Crystal  Space group  Case  Functional  Remark  E_vac − E_CBM [eV]
Bi2Sb4SeTe8  Cm  sheet, 2 layers  rev-vdW-DF2  doubtful  4.6
CrInS3  -  neutral vacant In site (Va(In)) in a sheet, supercell of 20 atoms  r2SCAN  doubtful  6.4
Hf2N2O  P21/m  (010) surface, d_slab = 6.8 Å  r2SCAN+rVV10  -  2.3
LaMgSn  I4/mmm  (100) surface, d_slab = 4.5 Å  r2SCAN+SOC  -  3.1
CsTiSeS2  P-1  (110) surface, 10.3 Å film  HSEsol  -  3.4
AlIn4PSb4  Imm2  (100) surface, d_slab = 6.7 Å  r2SCAN  -  4.4
double perovskite La2NiO6Ti  -  (010) surface, d_slab = 5.5 Å  r2SCAN  -  3.0
Rb2O (rubidium monoxide)  -  film, in (10-10) orientation,, around 14 angstroms thick, outermost rubidium swapped out for sodium  PBEsol  -  2.5
AgS6V3  R-3  (11-20) surface, d_slab = 5.5 Å  HSE06  doubtful  5.3
LaYbO3  Pnma  (100) surface, 12.0 Å film  r2SCAN  4f levels left out  1.8
GeSeSnTe  R3m  (010) surface, d_slab = 4.2 Å  PBEsol  -  3.9
CsYSnCl6  P312  (11-20) surface, 7.2 Å film  PBEsol  -  2.8
Ag2BInS4  I-4  (100) surface, d_slab = 8.3 Å  HSE06  -  3.7
PbGe2Br6  C2/m  sheet, 3 layers  r2SCAN  -  4.1
BiSb5Se6Te3  Cm  nanosheet, 2L  LDA  -  5.0
BeCdSe2  I-42d  (110) surface, d_slab = 4.0 Å  LDA  -  3.6
Al4InP3Sb2  R3m  (11-20) surface, d_slab = 4.1 Å  PBEsol  -  3.8
Mo3Se4Te4W  -  neutral Mo on the Se site (Mo(Se)) (site 3 of 4) in a sheet, supercell of 72 atoms  HSE06  doubtful  4.3
GaInP2  Cm  (010) surface, d_slab = 6.0 Å  r2SCAN+SOC  -  4.7
MgO6Ti3  R-3  (11-20) surface, d_slab = 10.3 Å  HISS  -  3.3
Al4AsPSb2  Cm  (010) surface, d_slab = 8.3 Å  HSE06  -  4.0
InAl2N3  Cc  (010) surface, 14.6 Å film  r2SCAN  -  3.5
ScBr3 (scandium tribromide)  R-3  nanosheet, 2L  rVV10  -  4.4
Zr2N2Te  P63/mmc  (11-20) surface, 5.5 Å film  r2SCAN  -  4.8
Cd4S5Zn  Imm2  (100) surface, d_slab = 8.1 Å  r2SCAN  -  4.1
CaP4Sr2  Fdd2  (010) surface, d_slab = 8.6 Å  TASK  -  1.2
AlGaP2  C2/m  (100) surface, d_slab = 6.4 Å  r2SCAN  -  3.1
AlBInP3  P3m1  (11-20) surface, d_slab = 9.3 Å  PBEsol  -  4.5
Cs2AuH5  I4mm  (100) surface, 12.4 Å film  TASK  -  0.3
hexagonal lanthanum oxysulfide  -  (11-20) surface, d_slab = 4.0 Å  HSE06@PBE  -  1.4
GaInN2  -  film, in (100) orientation,, approximately 8 Å in thickness, {11-20}-oriented in the parent hexagonal frame, aluminum in place of the outermost indium  r2SCAN  -  4.3
GaInS2  P21/m  (010) surface, d_slab = 9.2 Å  PBEsol  -  3.7